formula & space group & system & functional & electron affinity χ [eV] & experiment \\
\hline
rhombohedral CrSiTe3 (chromium silicon tritelluride) & No. 148 & 2D slab, 2 layers & LDA & 4.71 & - \\
monoclinic GaBiO3 (001) & No. 12 & 6.9 Å film & HSE06@PBE & 2.83 & - \\
CdHgTe2 & R3m & (11-20) surface, 4.7 Å film & HSE06 & 3.37 & - \\
WZ aluminium arsenide (10-10) & - & 3.5 Å film & PBE & 3.23 & AlAs (F-43m): electron affinity 3.5 eV (300 K) \\
monoclinic ordered Ga0.4Al0.6As0.4Sb0.6 (010) & No. 8 & 6.4 Å film & PW91 & 4.64 & - \\
wurtzite aluminium nitride (11-20) & No. 186 & 6.3 Å film & vdW-DF-cx & 3.08 & AlN (P63mc): electron affinity 1.9 eV \\
CdSe & - & (110) film, about 9 Å thick & PBEsol & 4.36 & - \\
wurtzite-derived magnesium germanium nitride (010) & - & 6.6 Å film & PBE+D3 & 3.14 & - \\
wurtzite zinc monosulfide (10-10) & No. 186 & 6.6 Å film & HSE06@PBE & 3.20 & ZnS (cubic, F-43m): electron affinity 3.9 eV (298 K) \\
ordered Sn0.5Ge0.5O2 & - & thin (001)-oriented layer, about 8 Å thick ({101} on the underlying tetragonal axes), with Se for the outermost O & HSE06 & 5.14 & - \\
monoclinic AlNbO4 (aluminum orthoniobate) & No. 4 & (100)-oriented surface, 14.6 Å film & HSE06 & 4.59 & - \\
CdI2-type stannic selenide & - & 2D slab, 2 layers & LDA & 5.44 & SnSe2 (P-3m1): electron affinity 5.18 eV (n-type) \\
trigonal AlGa2As2Sb (11-20) & No. 156 & 10.4 Å film & HSE06 & 3.97 & - \\
trigonal Al2GaP3 (11-20) & No. 156 & 3.9 Å film & PBE & 3.75 & - \\
rhombohedral ordered PbSe0.5Te0.5 (11-20) & No. 166 & 4.4 Å film & PBE & 3.45 & - \\
MgZn2SeTe2 & Imm2 & (100) surface, 4.3 Å film & PBE0@PBE & 2.50 & - \\